DFT results

formula & theory & minimum optical phonon frequency ω_min at the Γ point (imaginary modes negative) [1/cm] & average high-frequency dielectric constant & directionally averaged long-wavelength refractive index & Δn (ne − no) & experimental value \\
\hline
rhombohedral NaN3 & GGA-PBEsol & 126.6 & 2.347 & 1.532 & 0.430 & electronic permittivity 2.2, refractive index 1.52 (along c), size of the birefringence 0.36 (at 589 nm) \\